formula & space group & system & functional & remark & calculated band gap [eV] \\
\hline
RhNbO4 & - & (001) film, about 13 Å thick (on the ordered crystal's own axes), with Se for the outermost O & HISS+SOC & - & 1.21 \\
LaNiAu2 & Cmcm, #63 & - & HISS & - & 0.00 \\
(11-20)-oriented La2CuSi surface & R3m, #160 & slab thickness = 6.3 Å & HISS & - & 0.00 \\
(100)-oriented cobalt(II) tellurite surface & Pnma, #62 & slab thickness = 12.0 Å & HISS & not the ground state & 4.40 \\